Calculated properties

FeMgCaTe₃ (space group P2₁/m, monoclinic) was studied in DFT (r2SCAN), where its formation energy per atom equals -0.98 eV per atom.
Pt₂BaO₅ (space group P6̄m2, hexagonal) was studied in DFT (r2SCAN), where its formation energy per atom equals -1.29 eV per atom.
Within DFT (r2SCAN), Co₂Fe₂Mn (space group R3̄m, rhombohedral) is found to have a formation energy per atom of -0.14 eV per atom.
Within DFT (r2SCAN), AuPtAgO₂ (space group P2/m, monoclinic) is found to have a formation energy per atom of -0.37 eV per atom.
Within DFT (r2SCAN), Hf₂PbSrO₆ (space group R3, rhombohedral) is found to have a formation energy per atom of -3.20 eV per atom.
Within DFT (r2SCAN), La3Sc2AlO9 (space group C2/c) is found to have a formation energy per atom of -3.75 eV per atom.
SbB2O3F3 (space group P1) was studied in r2SCAN+rVV10, where its formation energy per atom equals -2.54 eV per atom.
Bi₄O₅S (space group P2₁, monoclinic) was studied in r2SCAN+rVV10, where its formation energy per atom equals -1.15 eV per atom.
Within DFT (r2SCAN), Mn₂RaN₂ (space group I4/mmm, tetragonal) is found to have a formation energy per atom of -0.58 eV per atom.
Within r2SCAN+U, In₃NiO₆ (space group R3, rhombohedral) is found to have a formation energy per atom of -1.61 eV per atom.
Mg₄Si (space group I4/m, tetragonal) was studied in DFT (r2SCAN), where its formation energy per atom equals 0.07 eV per atom.
Ga4O3 (space group P21/c) was studied in DFT (r2SCAN), where its formation energy per atom equals -1.49 eV per atom.